DFT results

Compound  System  Method  Rise of the Ni (at 143.95 fs) [Å]
bare Ni(110)  recoil ejection of Ni from the surface, kick along the outward normal to the Ni atom, which has 7 Ni-Ni bonds to the surface and is outermost, 0.68 nm² cell at 0 K, one trajectory after a recoil of 5.728 eV  r²SCAN molecular dynamics  3.54